We ran GGA-PBEsol on Zr3VP4 (#156) and found that its wavenumber of the lowest-lying optical phonon at the Brillouin zone centre (negative if imaginary) is 116.5 cm-1.
When Pd2Ag3 (#166) is calculated with EAM (force field), the wavenumber of the lowest-lying optical phonon at the Brillouin zone centre (negative if imaginary) is 43.60 cm-1.
When B19 NbPt (+1.6% strain applied along the [001] axis) is calculated with SG4, the wavenumber of the lowest-lying optical phonon at the Brillouin zone centre (negative if imaginary) is 94.57 cm-1.
We ran HSE on Li2AgAs (P63/mmc) and found that its wavenumber of the lowest-lying optical phonon at the Brillouin zone centre (negative if imaginary) is 24.14 cm-1.
When Cd4MgTe5 (#44) is calculated with GGA-PBEsol, the wavenumber of the lowest-lying optical phonon at the Brillouin zone centre (negative if imaginary) is 28.39 cm-1.
When Ti4RhCu3 (#99) is calculated with r²SCAN, the wavenumber of the lowest-lying optical phonon at the Brillouin zone centre (negative if imaginary) is 61.11 cm-1.
When NbV3Ni8 (Immm) is calculated with GGA-PBEsol, the wavenumber of the lowest-lying optical phonon at the Brillouin zone centre (negative if imaginary) is -72.35 cm-1.
We ran PET-OMAD-S (machine-learned potential) on CaRhSn3 (#107) and found that its wavenumber of the lowest-lying optical phonon at the Brillouin zone centre (negative if imaginary) is 47.57 cm-1.
We ran GGA-PBEsol on IrRhZnAl (#216) and found that its wavenumber of the lowest-lying optical phonon at the Brillouin zone centre (negative if imaginary) is 176.1 cm-1.
When zinc monosulfide (ZnS) (#156) is calculated with GGA-PBEsol, the wavenumber of the lowest-lying optical phonon at the Brillouin zone centre (negative if imaginary) is 33.10 cm-1.
We ran rVV10 on zirconium disulphide (ZrS2) (#166) (lattice fixed to that of ZrSe2) and found that its wavenumber of the lowest-lying optical phonon at the Brillouin zone centre (negative if imaginary) is 120.7 cm-1.
When La3AuGa2 (#123) ((001) in-plane biaxial strain of -0.75%) is calculated with GGA-PBEsol, the wavenumber of the lowest-lying optical phonon at the Brillouin zone centre (negative if imaginary) is 51.97 cm-1.